Computed values

At the HISS level, O-deficient site (V_O) with added F close to the a-HfO2/a-In2O3 interface (1.3 Å into the amorphous In2O3 from interface 1) (remark: one site in one model; shallow levels aren't counted) shows a stable charge across the gap of amorphous In2O3 of 1 e.